First-principles data

| Compound | Case | Method | Remark | ΔE_seg (free surface) for a solute moving from a bulk Mo substitutional site onto the TiN fracture surface, negative if bound [eV] |
|---|---|---|---|---|
| As segregated to the coincidence interface between Mo(001) and TiN(001) | 0.79 nm² of interface per solute atom, surface cell ratio 8:9, relative rotation 45°, residual TiN strain -0.7% / -0.7% | r²SCAN | not checked against measurements; an idealized interface, with no sites tried inside the TiN | -0.42 |